Computed values

Formula, Space group, Case, Method, Remark, Result
trigonal Ba3 Fe2 O9 Pb1, No. 164, -, HSE, -, electronic DOS in a window of about ±0.4 eV centered on the Fermi energy 0.079 states/eV per atom; spin polarization around the Fermi energy 94.81 %; maximum local spin moment 3.692 μ_B
SrPbCuO2F2, Cmcm, -, v2-sregTM, -, electronic DOS in a window of about ±0.4 eV centered on the Fermi energy 0.194 states/eV per atom
rhombohedral Co4 Ir1 Ru2(11-20) surface, No. 160, 3.9-Å-thick slab, MACE-MPA-0 (machine-learned potential), -, surface energy per unit area 2.48 J/m2
rhombohedral Au2 Cu3, No. 166, "neutral vacancy on the Cu sublattice, 35-atom simulation cell", r2SCAN+SOC, -, electronic DOS in a window of about ±0.4 eV centered on the Fermi energy 0.290 states/eV per atom
cubic Ni1 Ru1 Y2, No. 225, -, r²SCAN, -, ΔHf -0.35 eV atom⁻¹
Na4AgI5, R-3m, "neutral I vacancy (site 2 of 3), 30-atom cell, from the pure elements", TM, doubtful: it includes the strain energy of another functional's geometry, formation energy 3.92 eV
Mo4 Nb1 S1 Se9, -, two-dimensional (2D) nanosheet, HSE, -, electronic DOS in a window of about ±0.4 eV centered on the Fermi energy 0.294 states/eV per atom
monoclinic S2 Se2 Sn1 Zr1, No. 12, "two-dimensional (2D) nanosheet, layer count 3", HSE06+D3, -, mean nearest-neighbour distance 2.601 Å; thickness between the outermost atoms 15.72 Å; average layer-to-layer distance 6.260 Å
orthorhombic As1 Cu1 Se2, No. 62, "neutral Se self-interstitial, 32-atom simulation cell", rVV10, -, calculated ε(lowest unoccupied) − ε(highest occupied) 0.191 eV
tetragonal Co3 Ni2 Pd1, No. 123, -, DFT-LDA, doubtful: it includes the strain energy of another functional's geometry, ΔHf 0.11 eV atom⁻¹
SrAu3Si2, C2/m, "(100) surface, 21.9 Å film", GGA-PBEsol, -, calculated band gap 0.00 eV
orthorhombic Si1 Ti1 Zn1 Zr1, No. 22, -, GGA-PBEsol, -, electronic DOS in a window of about ±0.4 eV centered on the Fermi energy 0.686 states/eV per atom